DFT results

## orthorhombic Sr2Pb2CuFeO6 in Pnc2, No. 30
r2SCAN+U results
sizes of spin moments (with spin-orbit coupling, Fe): 3.86 μB

## trigonal PbRuTeO6 in P312, No. 149
DFT (r2SCAN) results
sizes of spin moments (with spin-orbit coupling, Ru): 1.12 μB

## orthorhombic CrTaO5 (chromium tantalum oxide) in Pnma, No. 62
r2SCAN+U results
sizes of spin moments (with spin-orbit coupling, Cr): 0.79 μB
net spin moment (with spin-orbit coupling): 1.00 μB per formula unit

## monoclinic Li4CrTaO6 (lithium chromium tantalum oxide) in C2, No. 5
r2SCAN+U results
sizes of spin moments (with spin-orbit coupling, Cr): 2.42 μB

## CsZn2NpCl8 in R-3
r2SCAN+rVV10 results
sizes of spin moments (with spin-orbit coupling, Np): 3.56 μB
net spin moment (with spin-orbit coupling): 3.88 μB per formula unit

## TlNpBr6 in C2/m
r2SCAN+rVV10 results
sizes of spin moments (with spin-orbit coupling, Np): 2.18 μB

## LiTlPu2S4 in Cmcm
DFT (r2SCAN) results
sizes of spin moments (with spin-orbit coupling, Pu): 4.54 μB

## hexagonal W2Fe3Si (tungsten iron silicide) in P6_3/mmc, No. 194
DFT (r2SCAN) results
sizes of spin moments (with spin-orbit coupling, Fe): 2.45 μB
net spin moment (with spin-orbit coupling): 7.37 μB per formula unit

## triclinic Ti-Ni-Pt compound TiNi4Pt7 in P-1, No. 2
DFT (r2SCAN) results
sizes of spin moments (with spin-orbit coupling, Ti): 0.18 μB
sizes of spin moments (with spin-orbit coupling, Ni): 0.81 μB
net spin moment (with spin-orbit coupling): 4.16 μB per formula unit

## orthorhombic FrFe2S3 (francium iron sulfide) in Cmcm, No. 63
r2SCAN+rVV10 results
sizes of spin moments (with spin-orbit coupling, Fe): 3.09 μB

## Tl4MnBr6 in P4/mnc
r2SCAN+U+rVV10 results
sizes of spin moments (with spin-orbit coupling, Mn): 4.53 μB

## Zr2Co3Pt in R-3m
DFT (r2SCAN) results
sizes of spin moments (with spin-orbit coupling, Zr): 0.27 μB
sizes of spin moments (with spin-orbit coupling, Co): 1.62 μB
net spin moment (with spin-orbit coupling): 3.54 μB per formula unit

## monoclinic RbLaMnWO6 in P2_1, No. 4
r2SCAN+U results
sizes of spin moments (with spin-orbit coupling, Mn): 4.20 μB

## TiAu8Al2 in C2/m
DFT (r2SCAN) results
sizes of spin moments (with spin-orbit coupling, Ti): 0.59 μB

## Fr2KMnF6 in I4/mmm
r2SCAN+U results
sizes of spin moments (with spin-orbit coupling, Mn): 3.31 μB
net spin moment (with spin-orbit coupling): 4.00 μB per formula unit

## orthorhombic Eu-Au-Al compound EuAuAl in Pnma, No. 62
DFT (r2SCAN) results
sizes of spin moments (with spin-orbit coupling, Eu): 6.75 μB